{"formula": "gaseous ScCp2⁺", "case": "singlet, cation of: bis(cyclopentadienyl)scandium", "xc": "ωB97X-D3(BJ)", "vibrational zero-point energy [eV]": 4.639}
{"formula": "gaseous SiF3Cl⁻", "case": "doublet, anion of: chlorotrifluorosilane", "xc": "ωB97X-D3(BJ)", "vibrational zero-point energy [eV]": 0.243, "minimum harmonic frequency ω_min [cm^-1]": 155, "largest harmonic wavenumber [cm^-1]": 825}
{"formula": "gaseous AlF(NH2)⁺", "case": "singlet, cation of: amidofluoroaluminium", "xc": "ωB97X-D3(BJ)", "vibrational zero-point energy [eV]": 0.755, "minimum harmonic frequency ω_min [cm^-1]": 172, "largest harmonic wavenumber [cm^-1]": 3651}
{"formula": "gaseous CHF2Br⁻", "case": "doublet, in loosely held pieces, anion of: bromodifluoromethane", "xc": "ωB97X-D3(BJ)", "vibrational zero-point energy [eV]": 0.532, "minimum harmonic frequency ω_min [cm^-1]": 66, "largest harmonic wavenumber [cm^-1]": 2987}
{"formula": "gaseous (CF3)2CO⁺", "case": "doublet, cation of: hexafluoroacetone", "xc": "ωB97X-D3(BJ)", "vibrational zero-point energy [eV]": 0.998}
{"formula": "gaseous TiCpMe2⁺", "case": "singlet, cation of: (cyclopentadienyl)dimethyltitanium", "xc": "ωB97X-D3(BJ)", "vibrational zero-point energy [eV]": 4.215}
{"formula": "gaseous CuCp(NCMe)⁻", "case": "doublet, rearranged, anion of: (acetonitrile)(cyclopentadienyl)copper", "xc": "ωB97X-D3(BJ)", "vibrational zero-point energy [eV]": 3.446}
{"formula": "gaseous NiOBr⁺", "case": "triplet, rearranged, cation of: bromooxonickel", "xc": "ωB97X-D3(BJ)", "vibrational zero-point energy [eV]": 0.071}
{"formula": "gaseous CHFClI⁻", "case": "doublet, in loosely held pieces, anion of: chlorofluoroiodomethane", "xc": "ωB97X-D3(BJ)", "vibrational zero-point energy [eV]": 0.486, "minimum harmonic frequency ω_min [cm^-1]": 39, "largest harmonic wavenumber [cm^-1]": 3059}
{"formula": "gaseous MoCp2Br⁻", "case": "singlet, anion of: bromobis(cyclopentadienyl)molybdenum", "xc": "ωB97X-D3(BJ)", "vibrational zero-point energy [eV]": 4.618}
{"formula": "gaseous SiH3(hmds)", "case": "name: (bis(trimethylsilyl)amino)silane", "xc": "ωB97X-D3(BJ)", "vibrational zero-point energy [eV]": 7.000}
{"formula": "gaseous GeMe3(NCO)⁻", "case": "doublet, anion of: (isocyanato)trimethylgermane", "xc": "ωB97X-D3(BJ)", "remark": "the ion is at best metastable", "vibrational zero-point energy [eV]": 3.281}
{"formula": "gaseous RuCl(OH)", "case": "name: chloro(hydroxo)ruthenium", "xc": "ωB97X-D3(BJ)", "vibrational zero-point energy [eV]": 0.352}
{"formula": "gaseous CoO(OH)2⁺", "case": "triplet, rearranged, cation of: dihydroxooxocobalt", "xc": "ωB97X-D3(BJ)", "vibrational zero-point energy [eV]": 0.818, "minimum harmonic frequency ω_min [cm^-1]": 80, "largest harmonic wavenumber [cm^-1]": 3860}
{"formula": "gaseous MgI(NH2)⁺", "case": "doublet, cation of: amidoiodomagnesium", "xc": "ωB97X-D3(BJ)", "vibrational zero-point energy [eV]": 0.664, "minimum harmonic frequency ω_min [cm^-1]": 57, "largest harmonic wavenumber [cm^-1]": 3517}
{"formula": "gaseous InH3(SMe2)", "case": "name: (dimethyl sulfide)trihydridoindium", "xc": "ωB97X-D3(BJ)", "vibrational zero-point energy [eV]": 2.619}
{"formula": "gaseous RuCp(allyl)(CO)", "case": "name: (allyl)(carbonyl)(cyclopentadienyl)ruthenium", "xc": "ωB97X-D3(BJ)", "vibrational zero-point energy [eV]": 4.541}
{"formula": "gaseous RhCp(PMe3)", "case": "name: (cyclopentadienyl)(trimethylphosphine)rhodium", "xc": "ωB97X-D3(BJ)", "remark": "a ground state's spin is unsure", "vibrational zero-point energy [eV]": 5.425}
{"formula": "gaseous GaMe(tBu)", "case": "name: (tert-butyl)(methyl)gallium", "xc": "ωB97X-D3(BJ)", "vibrational zero-point energy [eV]": 4.250}
{"formula": "gaseous TiOF2", "case": "name: difluorooxotitanium", "xc": "ωB97X-D3(BJ)", "vibrational zero-point energy [eV]": 0.194}
{"formula": "gaseous GaCl2(AsH3)⁺", "case": "singlet, cation of: (arsine)dichlorogallium", "xc": "ωB97X-D3(BJ)", "vibrational zero-point energy [eV]": 0.769, "largest harmonic wavenumber [cm^-1]": 2405}
{"formula": "gaseous CH2I", "case": "name: iodomethyl radical", "xc": "ωB97X-D3(BJ)", "vibrational zero-point energy [eV]": 0.601}
{"formula": "gaseous GaH3(C2H4)", "case": "name: (ethylene)trihydridogallium", "xc": "ωB97X-D3(BJ)", "vibrational zero-point energy [eV]": 2.021}
{"formula": "gaseous SnCpCl3⁻", "case": "doublet, anion of: trichloro(cyclopentadienyl)tin", "xc": "ωB97X-D3(BJ)", "vibrational zero-point energy [eV]": 2.325}